InSnBi [I4₁md] | DFT (PBEsol) | volume: 37.2 Å³/atom
InAsTe₃ [P2₁/c] | DFT (r2SCAN) | density: 5.16 g/cm³ | energy above competing phases: 85 meV/atom | cohesive energy: 2.56 eV/atom
alpha-MnMoO4-type CrVO4 [C2/m] | hybrid DFT (HSE06) | free path beyond which half of the heat is carried at 300 K by the Boltzmann equation in HSE06: 78.4 nm | share of the heat-carrying phonons' scattering that is by four-phonon collisions at 300 K by the Boltzmann equation in HSE06: 11.0 % | share of the lattice thermal conductivity in HSE06 at 300 K that is left in grains of 50 nm: 46 %
MgGa₂GeN₄ [Pmn2₁] | DFT (r2SCAN) | density: 5.26 g/cm³ | energy above competing phases: 4 meV/atom | cohesive energy: 4.49 eV/atom